{"compound": "CaMn4Ga8", "space_group": "I4/mmm", "method": "r²SCAN", "electrons per atom (filled shells, Mn 3d)": 5.7, "band centre from the Fermi level (filled shells, Mn 3d) [eV]": -2.74, "electrons per atom (filled shells, Ga 4s)": 1.2, "band centre from the Fermi level (filled shells, Ga 4s) [eV]": -6.63, "electrons per atom (filled shells, Ga 4p)": 2.3, "band centre from the Fermi level (filled shells, Ga 4p) [eV]": -3.77}
{"compound": "La3Ni2In3", "space_group": "C2/m", "method": "r²SCAN", "elastic constant (C44) [GPa]": 41.9, "elastic constant (C55) [GPa]": 13.6, "elastic constant (C66) [GPa]": 36.8, "elastic constant (C15) [GPa]": 9.0, "elastic constant (C25) [GPa]": -1.6, "elastic constant (C35) [GPa]": -8.1}
{"compound": "orthorhombic Bi₅IO₇", "space_group": "#73", "method": "r2SCAN+rVV10", "electron effective mass [electron masses]": 1.00}
{"compound": "trigonal silver gold antimonide Ag₇Au₃Sb", "space_group": "#156", "method": "r²SCAN", "mean interband ε2 from 800 to 2500 nm": 55}
{"compound": "Sr4PtAg3", "space_group": "Pmm2", "method": "r²SCAN", "absorption of a small sphere in water (400 to 700 nm) [μm²/μm³]": 33, "absorption of a small sphere in water (700 to 1350 nm) [μm²/μm³]": 9.2}
{"compound": "triclinic C₁₉H₁₀BrCl₃O", "space_group": "#2", "method": "r2SCAN+rVV10", "electrons per atom (filled shells, C 2p)": 2.7, "band centre from the valence band top (filled shells, C 2p) [eV]": -5.09, "electrons per atom (filled shells, H 1s)": 0.7, "band centre from the valence band top (filled shells, H 1s) [eV]": -6.12, "electrons per atom (filled shells, O 2p)": 4.6, "band centre from the valence band top (filled shells, O 2p) [eV]": -3.62}
{"compound": "Ba2NdBiO6", "space_group": "C2/m", "method": "r²SCAN", "bulk modulus [GPa]": 120}
{"compound": "NiAl2Si2", "space_group": "Immm", "method": "r²SCAN", "nearest neighbours (Ni–Si) [Å]": 2.28, "nearest neighbours (Ni–Al) [Å]": 2.45}
{"compound": "Li7N2I", "space_group": "R3m", "method": "r²SCAN", "nearest neighbours (Li–N) [Å]": 1.96, "nearest neighbours (Li–Li) [Å]": 2.06, "nearest neighbours (Li–I) [Å]": 2.84}
{"compound": "monoclinic sodium titanium niobium selenide NaTiNbSe₄", "space_group": "#8", "method": "HSE06", "calculated least direct gap [eV]": 0.36}
{"compound": "rhombohedral scandium nitride Sc₂N", "space_group": "#166", "method": "r²SCAN", "volume [Å³ per atom]": 16.0}
{"compound": "monoclinic sodium bismuth scandium sulfide Na₃Bi₂ScS₆", "space_group": "#12", "method": "r²SCAN", "formation energy [eV per atom]": -1.25}